Compound, Space group, Functional, Calculated energy band gap [eV]
rhombohedral CrSbF₆, "R-3, #148", PBEsol0, 5.23
rhombohedral MgCd₃SeTe₃, "R3m, #160", DFT (LDA), 0.56